DFT results

OH/H-terminated Ge(100)-(2×1) (one of each per dimer, all OH on the same side of the dimer row), band of the C-C stretch of CH3 bonded to C (mixed with the N-C stretch of CH3 bonded to N; the higher in wavenumber of 2 such; one mode per cell) at the reacting site after the step O-H* + Hf(NEtMe)4 → O-Hf(NEtMe)3* + HNEtMe, lateral cell size 1.3 nm²
functional: rev-vdW-DF2
remark: the product may have lower forms
average interatomic distance in the bonds that stretch: 1.521 angstrom

Rh (metallic rhodium) (Fm-3m), freestanding (111) thin film (t = 0.66 nm), slab of 3 atomic layers, ordered O adlayer (8 atoms/nm²) on the top surface
functional: r²SCAN
remark: this method missed its lab check on elements' work functions; magnetic here, unlike the bulk, perhaps spuriously
average work function of the top and bottom surfaces: 5.60 eV

wurtzite AlN with Zn on 16.7% of the cation sites and Hf on 16.7% of the cation sites, stress-free, one quasi-random Al32Zn8Hf8N48 cell, single domain
functional: HSE06
remark: the same calculation in r2SCAN+rVV10 missed its lab check
piezo coefficient d33: 12.6 pm/V
piezo coefficient d31: -4.7 pm/V
piezo coefficient d15: -3.0 pm/V
thin-film piezoelectric coefficient d33,f along c, substrate-clamped: 8.14 pm/V

NbB2 (niobium diboride) (P6/mmm), substitutional copper impurity at the boron site
functional: optB86b-vdW on r2SCAN geometries
remark: not checked against measurements
Cu impurity formation energy, referenced to bulk Cu and bulk B: 1.42 eV

rutile stannic oxide, substitutional chlorine impurity at the oxygen site
functional: HSE06 + a hydrogenic model with r2SCAN's band mass
remark: the host's gap may be too narrow; this method missed its lab check
ε(+1/0) − Ev: 2.84 eV
Ec − ε(+1/0): 0.03 eV
experiment: SnO2 (rutile, P42/mnm): defect level below the conduction band 0.12 eV (for Cl, donor)

ZrO2 (Pca21), Ir on Zr's site
functional: HSE06
remark: spin-orbit coupling matters here, and is left out; less sure for a partly filled d or f shell; a charge may not be stable; the carriers may be the host's own; the host's gap may be too narrow
ε(+3/+2) − Ev: 0.03 eV
Ec − ε(+3/+2): 5.50 eV

bare Cu(111), F atom (bonded to Al, and to Cu of the surface) of intact adsorbed AlMe2F, coverage 1.14 per nm²
functional: r2SCAN on r2SCAN+rVV10 geometries
ground-state Bader charge of F: -0.86 e
Bader charge on F in the core-hole state, including the charge of the hole: -0.08 e
adsorbate Bader electron gain in the core-hole state (overstates charge transfer): 0.43

reaction [CH3][N]1[SiH]2[N]([CH3])[C]12[CH3]* → cyclo[C(CH3)N(CH3)SiHN(CH3)]* on Ir(111)
functional: optB88-vdW//rev-vdW-DF2
remark: not checked against measurements; a pose with a barely broken bond is lower
energy of reaction with all species adsorbed separately: -0.59 eV

surface reaction Ta(CH3O)3(NH3)* → Ta(CH3O)3* + NH3* on the N termination of ε-phase TaN(10-11)
functional: r2SCAN+rVV10//rev-vdW-DF2
remark: this method puts whole depositions too far uphill
energy of reaction with all species adsorbed separately: -0.74 eV

O3/Si0.5Ge0.5(100) with OH bonded to the dimer Si and H bonded to the dimer Ge, alternating from side to side along the row, non-dissociative adsorption, θ = 0.82 nm⁻²
functional: r2SCAN+rVV10
remark: the gap nearly closes, so it's sensitive to the cell and method; one random arrangement of the alloy; at best metastable, as a reacted form is lower in r2SCAN+rVV10; a bond of the surface opens
adsorbate-induced shift of the vacuum level: 0.74 eV

dissociation of adsorbed CH3N into adsorbed CH3 and an adsorbed N atom on Ni-terminated δ-Ni2Si(100) (axes b < a < c)
functional: rev-vdW-DF2
remark: this method missed its lab check
intrinsic activation energy of the surface step, from the adsorbed reactant: 1.42 eV

polar orthorhombic (Pca21) HfO2 with Y on 12.5% of the cation sites and F on 6.25% of the anion sites, stress-free, one quasi-random Hf28Y4O60F4 cell, single domain, axis 1 the long one and 3 along the polarization as counted from fluorite
functional: r²SCAN
remark: not checked against measurements
piezoelectric stress coefficient e33: -1.02 C m⁻²
piezoelectric stress coefficient e31: -1.29 C m⁻²
piezoelectric stress coefficient e32: -1.16 C m⁻²
piezoelectric stress coefficient e15: -0.19 C m⁻²
piezoelectric stress coefficient e24: 0.59 C m⁻²